First-principles data

When SiH(NMe2)3 adsorbed on hydroxylated anatase TiO2(001), with 4.7 terminal OH per nm² (intact molecule, surface coverage 0.78 nm^-2) is calculated with r²SCAN+rVV10 (remark: the real surface's reconstruction is left out; at best metastable, as a reacted form is lower in r2SCAN+rVV10), the substrate deformation energy E_def,sub is 0.58 eV, the adsorbate preparation energy is 0.49 eV, the interaction term of the adsorption energy, with adsorbate and surface in their deformed geometries is -2.09 eV and the change in nonlocal dispersion energy on adsorption is -0.67 eV. When P42/nmc tetragonal HfO2, La on 6.25% of cation sites, compensating O vacancies on 1.56% of O sites (lattice-matched to the polar phase's (111) plane under -2% biaxial strain, own minimum-energy orientation, cation disorder from a single Hf30La2O63 SQS) is calculated with DFT (PBEsol) (remark: not checked against measurements; the tetragonal cell is distorted, and is tetragonal only on average), the min(a_pc, b_pc, c_pc) is 5.076 angstrom, the pseudocubic lattice parameter b_pc, with a_pc ≤ b_pc ≤ c_pc is 5.099 angstrom and the long-axis lattice parameter of the pseudocubic cell is 5.147 angstrom. When the reaction Al-O + HF → Al-F + H-O of one molecule with one Al-O bond in glassy Al2SiO5 (at one 1.8 Å bond picked as typical, with the attacked Al bonded to 4 O, and the leaving O to 1 Si and 2 Al at angles of 92° and 138° to the bond, at the transition state) is calculated with r²SCAN+rVV10 (remark: a learned potential made the glass; other bonds change too), the Al···O separation of the attacked centre and the leaving atom is 1.84 angstrom, the Al–F distance (attacked atom to the molecule's F) is 2.14 angstrom, the F(molecule)–H(transferred) distance is 1.18 angstrom and the distance between the leaving-group oxygen and the transferring hydrogen is 1.15 angstrom. We ran DFT (r2SCAN) on Gd/F co-doped Hf0.5Zr0.5O2 (antipolar o-phase, Pbca, 3.12% Gd on cation sites, 1.56% F on anion sites) (0 GPa, Zr16Hf15GdO63F quasirandom supercell, single configuration) (remark: not checked against measurements) and found that its min(a_pc, b_pc, c_pc) is 5.039 angstrom, its pseudocubic lattice parameter b_pc, with a_pc ≤ b_pc ≤ c_pc is 5.097 angstrom and its long-axis lattice parameter of the pseudocubic cell is 5.260 angstrom. When butanethiol adsorbed on Cl-covered α-cristobalite SiO2(101) (Cl coverage 4.9 nm⁻²) (A = 1.63 nm² per cell) is calculated with transition-state theory on optB88-vdW//r²SCAN+rVV10 (remark: not checked against measurements), the 150 °C rate constant for desorption as the intact molecule, as log10(k/s⁻¹) is 11.4 and the 250 °C rate constant for desorption as the intact molecule, as log10(k/s⁻¹) is 12.5. We ran LAK on r²SCAN geometries on an O atom (bonded to 2 Ga and 1 Zn; 3.12 Å from the defect) at interstitial H (charge +1; as a hydroxyl; nearest metals Ga at 2.3 Å, Ga at 2.5 Å, Ga at 2.6 Å, In at 2.7 Å and In at 3.5 Å) in a-In–Ga–Zn–O with cation ratio In:Ga:Zn = 2:2:1 (remark: such values missed their lab check; a learned potential made the glass; includes a lasting rearrangement of the glass; the sign means little, as η is near 1) and found that its ¹⁷O quadrupole coupling constant (C_Q) is 4.04 MHz. When the etch step (*N)2(*NCl)GaCl → the surface without it + GaCl(g) (GaCl leaving; once the site has reacted with 1 Cl2) on (10-10) face of GaN with no preadsorbed species (simulation cell of 0.99 nm²) is calculated with RPBE//r²SCAN+rVV10 (remark: not checked against measurements; it's only for a move to another site; the product is barely a minimum), the reaction energy (to the adsorbed products, before desorption) is 2.68 eV. When an O atom (bonded to H and O, and to Ir of the surface) of intact adsorbed H2O2 on uncovered (111) face of iridium (adsorption density 0.98 nm⁻²) is calculated with r²SCAN+rVV10 (remark: at best metastable, as a reacted form is lower), the O–H bond length is 0.98 angstrom, the internuclear distance of the oxygen-oxygen bond is 1.46 angstrom, the d(O–Ir_surf) is 2.22 angstrom and the vertical position with respect to the top non-H surface atom prior to adsorption is 2.3 angstrom. We ran r²SCAN+rVV10 on tetragonal (P42/nmc) Hf0.5Zr0.5O2 with Lu on 18.8% of the cation sites and compensating vacancies on 4.69% of the O sites (stress-free, one quasi-random Hf13Zr13Lu6O61 cell) (remark: nearer to cubic than to tetragonal) and found that its Q_Bader(Lu), mean is 2.23 e, its Q_Bader(Hf), mean is 2.73 e, its Q_Bader(Zr), mean is 2.69 e and its Q_Bader(O), mean is -1.37 e. We ran r²SCAN+rVV10 on rescaled r²SCAN geometries on oxygen trapped by the titanium vacancy in titanium trialuminide in I4/mmm (remark: not checked against measurements) and found that its log10 of the vacancy concentration per host atom required to trap 50% of the O at 100 °C is -14.9, its log10 of the vacancy concentration per host atom required to trap 50% of the O at 400 °C is -8.4 and its log10 of the vacancy concentration per host atom required to trap 50% of the O at 800 °C is -5.5. When one Sn atom on a freestanding ML h-BN membrane with a single B-site vacancy (V_B) is calculated with HSE06+rVV10 on r²SCAN+rVV10 geometries (remark: not checked against measurements; the path didn't fully converge; leaving the opening costs more), the trans-sheet penetration energy barrier measured from the as-landed position is 3.74 eV. When scission of surface-bound Si(CH3)2(CHCH2) into surface-bound Si(CH3)(CHCH2) and CH3 on Cu(111) is calculated with harmonic transition-state theory on RPBE//rev-vdW-DF2, the log10(k_f/s⁻¹) at 200 °C is -2.4, the log10(k_f/s⁻¹) at 300 °C is 0.4, the log10(k_f/s⁻¹) at 400 °C is 2.3 and the common logarithm of the rate constant of the back reaction in s⁻¹ per site, at 300 °C and unit coverages is 9.0.